With PBE+D3, we obtain for Al2GaIn3N6 [Cm] a conduction-band effective mass of 0.13 m_e.

With PBE+U, we obtain for FeCrSrO4 [Cmc21] a maximum local spin moment of 4.110 Bohr magnetons.

Calculations on AgCo3Nb2 [R-3m] with MACE-MPA-0 (machine-learned potential) yield a volume of 14.1 Å3/atom.

With r2SCAN, we obtain for rhombohedral Al4C3 [R-3m] (-3% biaxial strain in the (0001) plane) a computed VBM–CBM gap of 1.61 eV. Experimentally, unstrained Al4C3 (R-3m) has a band gap of 2.0 eV (approximate value).

With LDA, we obtain for a sheet of PbTe (on the lattice of SnTe) a lowest zone-center optical phonon frequency (negative if imaginary) of 37.13 cm-1.

With SevenNet-0+D3(BJ) (machine-learned potential), we obtain for LiAsNF [R3m] (remark: doubtful: it relaxed to a cell whose proportions differ from the given one's by over 8%) a c11 of 147.1 GPa, a c12 of 98.24 GPa, a c13 of 14.33 GPa, a c33 of 54.08 GPa and a c44 of 0.31 GPa.

With PBE, we obtain for TiTa2Al9 [Fmmm] (+1% biaxial strain in the (001) plane) a DOS within ~0.4 eV of EF of 0.267 states/eV per atom.

Calculations on InAlSb2 [P-4m2] (+0.8% uniaxial strain along [001]) with PBE0 yield a computed lowest direct bandgap of 1.918 eV.